Computed values

Cs2HgTe4 (I-42d) / r²SCAN+rVV10 / shear modulus 6 GPa / Young's modulus 16 GPa
ScMgSi (Pnma) / DFT (r2SCAN) / shear modulus 56 GPa / Young's modulus 137 GPa
Sr₃Cu₂Sc₂O₅S₂ (I4/mmm, tetragonal) / r²SCAN+rVV10 / shear modulus 52 GPa / Young's modulus 133 GPa
CrTiSbO₆ (P4₂nm, tetragonal) / DFT (r2SCAN) / shear modulus 114 GPa / Young's modulus 292 GPa
MgZrIn2 (P4/mmm) / DFT (r2SCAN) / shear modulus 13 GPa / Young's modulus 38 GPa
Y2Fe2ZnSi3 (Amm2) / DFT (r2SCAN) / shear modulus 73 GPa / Young's modulus 180 GPa
ReNF (P2₁/c, monoclinic) / DFT (r2SCAN) / shear modulus 67 GPa / Young's modulus 178 GPa
CsTlTe₂ (I4/mcm, tetragonal) / r²SCAN+rVV10 / shear modulus 10 GPa / Young's modulus 26 GPa
LiH (P6₃/mmc, hexagonal) / DFT (PBE) / shear modulus 21 GPa / Young's modulus 51 GPa; vs lab value: LiH (Fm-3m): shear modulus 35 GPa (polycrystal, 298 K, 7Li isotope, ultrasound), Young's modulus 76 GPa (polycrystal, 298 K, 7Li isotope, ultrasound)
rock salt LiBr / DFT (r2SCAN) / shear modulus 18.5 GPa / Young's modulus 45 GPa; vs lab value: shear modulus 15.06 GPa (rock salt, 295 K, Hill average of single-crystal elastic constants, ultrasonic pulse), Young's modulus 37.67 GPa (NaCl structure, polycrystal, 298 K, Voigt-Reuss-Hill average of single-crystal constants, from single-crystal elastic constants)
K2Mo5O15 (P21/m) / r²SCAN+rVV10 / shear modulus 43 GPa / Young's modulus 107 GPa
SrIr₂S₄ (Fd3̄m, cubic) / DFT (r2SCAN) / shear modulus 19 GPa / Young's modulus 53 GPa